Computed values

* Cs2In3 (space group I4/mmm): r²SCAN In 5s contribution to N(EF) in states per eV per In atom 0.010, In 5p contribution to N(EF) in states per eV per In atom 0.037
* Co3Sn4 (space group R-3m): r²SCAN Co 3d contribution to N(EF) in states per eV per Co atom 0.52, Sn 5s contribution to N(EF) in states per eV per Sn atom 0.029, Sn 5p contribution to N(EF) in states per eV per Sn atom 0.24
* Ca2Co3Ir2B4 (space group Fmmm): r²SCAN Ca 3d contribution to N(EF) in states per eV per Ca atom 0.17, Co 3d contribution to N(EF) in states per eV per Co atom 0.72, Ir 5d contribution to N(EF) in states per eV per Ir atom 0.58, B 2p contribution to N(EF) in states per eV per B atom 0.33
* Ce3Sn7 (space group Cmmm, #65): r²SCAN Ce 5d contribution to N(EF) in states per eV per Ce atom 0.30, Ce 4f contribution to N(EF) in states per eV per Ce atom 0.94, Sn 5s contribution to N(EF) in states per eV per Sn atom 0.037, Sn 5p contribution to N(EF) in states per eV per Sn atom 0.25